DFT results

* MgBe$_{3}$S$_{2}$Te$_{2}$ (No. 38): PET-OMAD-S (machine-learned potential) shear modulus (Hill average) 32.25 GPa, Young's modulus (Hill average) 81.90 GPa, Poisson's ratio (Hill average) 0.270, longitudinal speed of sound in a polycrystal 5.159 km/s, transverse speed of sound in a polycrystal 2.897 km/s, elastic Debye temperature 353.5 K